{"compound": "rock salt BP", "method": "DFT-PBEsol", "electronic DOS in a window of about ±0.2 eV centered on the Fermi energy [states/eV per atom]": 0.381, "⟨vF⟩ [10⁵ m/s]": 10.92, "energy relative to zinc blende [meV atom⁻¹]": 988.0}
{"compound": "Ca1 P2 Pd2", "space_group": "I4/mmm", "method": "DFT (LDA)", "electronic DOS in a window of about ±0.2 eV centered on the Fermi energy [states/eV per atom]": 0.354}
{"compound": "C54-TiSi2", "system": "uniaxial strain ∥ [010]: -1.5%", "method": "WC", "electronic DOS in a window of about ±0.2 eV centered on the Fermi energy [states/eV per atom]": 0.362}
{"compound": "rock salt YS", "method": "DFT (r2SCAN)", "electronic DOS in a window of about ±0.2 eV centered on the Fermi energy [states/eV per atom]": 0.440, "⟨vF⟩ [10⁵ m/s]": 9.022, "orientationally averaged unscreened plasma frequency [eV]": 6.892, "orientation-averaged ρλ product [10⁻¹⁶ Ω m²]": 9.993}